Simulation summary

a-In–Ga–Zn–O with cation ratio In:Ga:Zn = 2:1:2, O atom (bonded to 1 In and 2 Zn; 2.82 Å from the defect) at an O vacancy with one H 2.3 Å away (charge -1; as H on metal; the missing O was bonded to 2 In and 1 Zn; the metals nearest to the vacant site are In at 1.6 Å, In at 1.8 Å, Zn at 2.3 Å, Zn at 2.8 Å and Zn at 3.3 Å)
functional: LAK on r²SCAN geometries
remark: such values missed their lab check; a learned potential made the glass; metals trap two of the electrons, and in HSE06 such forms are almost never as stable as charge +1
oxygen-17 quadrupolar coupling C_Q: 5.33 MHz

amorphous gallium zinc oxide with an atomic Ga:Zn ratio of 1:1, O atom (bonded to 3 Ga and 1 Zn; 2.87 Å from the defect) at an O vacancy (charge 0; the missing O was bonded to 1 Ga and 2 Zn; nearest metals Ga at 1.5 Å, Zn at 1.6 Å, Zn at 1.7 Å, Zn at 3.5 Å and Zn at 3.6 Å)
functional: LAK on r²SCAN geometries
remark: such values missed their lab check; a learned potential made the glass
oxygen-17 quadrupolar coupling C_Q: -3.69 MHz

amorphous In-Ga oxide (In:Ga = 2:1), O atom (bonded to 2 In and 1 Ga at 1.83 to 2.14 Å), defect-free, quenched sample 4
functional: DFT (r2SCAN)
remark: such values missed their lab check; a learned potential made the glass
oxygen-17 quadrupolar coupling C_Q: 5.51 MHz
quadrupole asymmetry parameter η: 0.66

amorphous In-Ga-Zn oxide (In:Ga:Zn = 10:1:1), O atom (bonded to 4 In; 2.53 Å from the defect) at an O vacancy (charge +2; the missing O was bonded to 2 In and 1 Ga; nearest metals Ga at 1.3 Å, In at 2.4 Å, In at 2.5 Å, Zn at 2.9 Å and In at 3.3 Å)
functional: DFT (r2SCAN)
remark: such values missed their lab check; a learned potential made the glass; includes a lasting rearrangement of the glass
oxygen-17 quadrupolar coupling C_Q: 3.13 MHz
quadrupole asymmetry parameter η: 0.59

a-In–Ga–Zn–O with cation ratio In:Ga:Zn = 3:2:1, O atom (bonded to 1 In and 2 Ga; 2.93 Å from the defect) at an O vacancy holding one H (charge +1; as H on metal; the missing O was bonded to 1 In, 1 Ga and 1 Zn; nearest metals Ga at 1.7 Å, In at 2.0 Å, Zn at 3.2 Å, Ga at 3.2 Å and In at 3.7 Å)
functional: DFT (r2SCAN)
remark: such values missed their lab check; a learned potential made the glass; includes a lasting rearrangement of the glass
oxygen-17 quadrupolar coupling C_Q: 5.52 MHz
quadrupole asymmetry parameter η: 0.51

amorphous Ga-Zn oxide (Ga:Zn = 1:2), O atom (bonded to 4 Zn; 2.47 Å from the defect) at an O vacancy (charge +2; the missing O was bonded to 1 Ga and 2 Zn; nearest metals Zn at 2.0 Å, Ga at 2.0 Å, Zn at 2.2 Å, Ga at 3.2 Å and Zn at 3.2 Å)
functional: HSE06 on r²SCAN geometries
remark: such values missed their lab check; a learned potential made the glass; includes a lasting rearrangement of the glass
oxygen-17 quadrupolar coupling C_Q: 4.61 MHz

a-In–Ga–Zn–O with cation ratio In:Ga:Zn = 2:3:1, O atom (bonded to 2 In, 1 Ga and 1 Zn; 3.73 Å from the defect) at interstitial H (charge +1; as a hydroxyl; nearest metals Ga at 2.3 Å, In at 2.6 Å, In at 2.7 Å, In at 2.9 Å and In at 2.9 Å)
functional: LAK on r²SCAN geometries
remark: such values missed their lab check; a learned potential made the glass
oxygen-17 quadrupolar coupling C_Q: -1.02 MHz

glassy In2O3, O atom (bonded to 3 In at 2.06 to 2.09 Å), defect-free, quenched sample 6
functional: DFT (r2SCAN)
remark: such values missed their lab check; a learned potential made the glass
oxygen-17 quadrupolar coupling C_Q: 5.62 MHz
quadrupole asymmetry parameter η: 0.38

glassy Ga2O3, O atom (bonded to 3 Ga at 1.87 to 1.88 Å), defect-free, quenched sample 8
functional: DFT (r2SCAN)
remark: such values missed their lab check; a learned potential made the glass
oxygen-17 quadrupolar coupling C_Q: 5.37 MHz
quadrupole asymmetry parameter η: 0.45

amorphous In-Ga-Zn oxide (In:Ga:Zn = 1:3:6), O atom (bonded to 1 In and 2 Zn; 2.85 Å from the defect) at an O vacancy (charge 0; the missing O was bonded to 4 Zn; nearest metals Zn at 1.6 Å, Zn at 1.8 Å, Zn at 1.9 Å, Zn at 2.6 Å and Ga at 3.5 Å)
functional: DFT (r2SCAN)
remark: such values missed their lab check; a learned potential made the glass
oxygen-17 quadrupolar coupling C_Q: 4.81 MHz
quadrupole asymmetry parameter η: 0.50

amorphous InGaZnO4 (cooled at 3 K/ps), O atom (bonded to 3 In and 1 Zn; 3.48 Å from the defect) at an O vacancy with one H 2.3 Å away (charge -1; as H on metal; the missing O was bonded to 2 In and 1 Ga; the metals nearest to the vacant site are Ga at 1.4 Å, In at 1.8 Å, In at 2.2 Å, Ga at 3.3 Å and Zn at 3.5 Å)
functional: HSE06 on r²SCAN geometries
remark: such values missed their lab check; a learned potential made the glass; metals trap two of the electrons, and in HSE06 such forms are almost never as stable as charge +1
oxygen-17 quadrupolar coupling C_Q: -2.39 MHz

a-In–Ga–Zn–O with cation ratio In:Ga:Zn = 1:4:1, O atom (bonded to 3 Ga; 3.17 Å from the defect) at interstitial H (charge -1; as a hydroxyl; nearest metals Ga at 2.4 Å, Zn at 2.4 Å, Ga at 2.5 Å, Ga at 2.5 Å and In at 2.8 Å)
functional: LAK on r²SCAN geometries
remark: such values missed their lab check; a learned potential made the glass; metals trap two of the electrons, and in HSE06 such forms are almost never as stable as charge +1
oxygen-17 quadrupolar coupling C_Q: 4.96 MHz

amorphous indium gallium oxide with an atomic In:Ga ratio of 3:1, O atom (bonded to 2 In and 1 Ga; 2.73 Å from the defect) at an O vacancy (charge +2; the missing O was bonded to 2 In and 1 Ga; nearest metals Ga at 2.3 Å, In at 2.5 Å, In at 2.5 Å, Ga at 2.6 Å and In at 2.9 Å)
functional: DFT (r2SCAN)
remark: such values missed their lab check; a learned potential made the glass
oxygen-17 quadrupolar coupling C_Q: 5.37 MHz
quadrupole asymmetry parameter η: 0.14

amorphous indium zinc oxide with an atomic In:Zn ratio of 1:2, O atom (bonded to 1 In and 3 Zn; 3.31 Å from the defect) at an O vacancy holding one H (charge +1; as H on metal; the missing O was bonded to 2 In and 2 Zn; nearest metals Zn at 2.0 Å, In at 2.1 Å, Zn at 2.1 Å, In at 2.5 Å and Zn at 2.9 Å)
functional: LAK on r²SCAN geometries
remark: such values missed their lab check; a learned potential made the glass
oxygen-17 quadrupolar coupling C_Q: -1.65 MHz

a-In–Ga–Zn–O with cation ratio In:Ga:Zn = 1:2:1, O atom (bonded to 1 In and 2 Ga; 2.77 Å from the defect) at interstitial H (charge +1; as a hydroxyl; nearest metals Ga at 2.4 Å, Ga at 2.4 Å, Zn at 2.6 Å, Zn at 2.7 Å and In at 2.8 Å)
functional: LAK on r²SCAN geometries
remark: such values missed their lab check; a learned potential made the glass
oxygen-17 quadrupolar coupling C_Q: 4.26 MHz

amorphous indium gallium oxide with an atomic In:Ga ratio of 1:1, O atom (bonded to 2 In and 2 Ga; 2.89 Å from the defect) at an O vacancy with one H 2.1 Å away (charge -1; as H on metal; the missing O was bonded to 3 Ga; the metals nearest to the vacant site are Ga at 1.7 Å, In at 1.7 Å, Ga at 2.7 Å, Ga at 3.3 Å and Ga at 3.4 Å)
functional: HSE06 on r²SCAN geometries
remark: such values missed their lab check; a learned potential made the glass; metals trap two of the electrons, and in HSE06 such forms are almost never as stable as charge +1; includes a lasting rearrangement of the glass
oxygen-17 quadrupolar coupling C_Q: 3.16 MHz

amorphous In-Zn oxide (In:Zn = 2:1), O atom (bonded to 4 In; 3.90 Å from the defect) at interstitial H (charge -1; as H on metal; nearest metals In at 1.8 Å, Zn at 2.2 Å, Zn at 2.5 Å, In at 2.7 Å and In at 3.0 Å)
functional: DFT (r2SCAN)
remark: such values missed their lab check; a learned potential made the glass; usually not the lowest form at this charge; includes a lasting rearrangement of the glass
oxygen-17 quadrupolar coupling C_Q: 1.83 MHz
quadrupole asymmetry parameter η: 0.89

amorphous indium gallium oxide with an atomic In:Ga ratio of 1:2, O atom (bonded to 3 Ga; 3.03 Å from the defect) at an O vacancy (charge 0; the missing O was bonded to 2 In and 2 Ga; nearest metals Ga at 1.5 Å, In at 1.8 Å, In at 2.2 Å, Ga at 2.5 Å and Ga at 3.7 Å)
functional: DFT (r2SCAN)
remark: such values missed their lab check; a learned potential made the glass
oxygen-17 quadrupolar coupling C_Q: 4.15 MHz
quadrupole asymmetry parameter η: 0.52

a-In–Ga–Zn–O with cation ratio In:Ga:Zn = 5:1:3, O atom (bonded to 2 In and 2 Zn; 3.42 Å from the defect) at an O vacancy (charge 0; the missing O was bonded to 1 In, 1 Ga and 1 Zn; nearest metals Ga at 1.4 Å, Zn at 1.6 Å, In at 2.1 Å, Zn at 3.3 Å and Zn at 3.4 Å)
functional: HSE06 on r²SCAN geometries
remark: such values missed their lab check; a learned potential made the glass
oxygen-17 quadrupolar coupling C_Q: 4.19 MHz

amorphous gallium zinc oxide with an atomic Ga:Zn ratio of 5:1, O atom (bonded to 2 Ga and 1 Zn; 2.69 Å from the defect) at an O vacancy holding one H (charge +1; as H on metal; the missing O was bonded to 2 Ga and 1 Zn; nearest metals Ga at 1.6 Å, Zn at 2.3 Å, Ga at 2.8 Å, Ga at 2.8 Å and Ga at 3.2 Å)
functional: DFT (r2SCAN)
remark: such values missed their lab check; a learned potential made the glass
oxygen-17 quadrupolar coupling C_Q: 4.80 MHz
quadrupole asymmetry parameter η: 0.84

amorphous gallium zinc oxide with an atomic Ga:Zn ratio of 1:5, O atom (bonded to 4 Zn at 1.93 to 2.00 Å), defect-free, quenched sample 5
functional: DFT (r2SCAN)
remark: such values missed their lab check; a learned potential made the glass
oxygen-17 quadrupolar coupling C_Q: -1.84 MHz
quadrupole asymmetry parameter η: 0.32

amorphous indium zinc oxide with an atomic In:Zn ratio of 5:1, O atom (bonded to 2 In and 2 Zn at 1.97 to 2.34 Å), defect-free, quenched sample 4
functional: HSE06 on r²SCAN geometries
remark: such values missed their lab check; a learned potential made the glass
oxygen-17 quadrupolar coupling C_Q: 2.50 MHz

a-In–Ga–Zn–O with cation ratio In:Ga:Zn = 5:1:6, O atom (bonded to 3 In and 1 Zn at 2.01 to 2.22 Å), defect-free, quenched sample 7
functional: HSE06 on r²SCAN geometries
remark: such values missed their lab check; a learned potential made the glass
oxygen-17 quadrupolar coupling C_Q: 1.75 MHz

a-In–Ga–Zn–O with cation ratio In:Ga:Zn = 3:1:1, O atom (bonded to 3 In; to 3 In and 1 Ga without the defect; 2.88 Å from the defect) at an O vacancy holding two H (charge +2; as one H on metal and a hydroxyl; the missing O was bonded to 4 In; nearest metals In at 2.1 Å, In at 2.5 Å, In at 2.6 Å, In at 3.1 Å and In at 3.7 Å)
functional: HSE06 on r²SCAN geometries
remark: such values missed their lab check; a learned potential made the glass
oxygen-17 quadrupolar coupling C_Q: 5.18 MHz